First-principles data

We ran PBEsol on diffusion of the pair of substitutional Mo and a vacancy on Al sites along the (112)[1-10] symmetric tilt grain boundary in θ-CuAl2 (remark: not checked against measurements; the defect's lowest form includes an antisite, and might come apart) and found that its defect segregation energy with respect to bulk CuAl₂ (negative = bound) is -1.24 eV.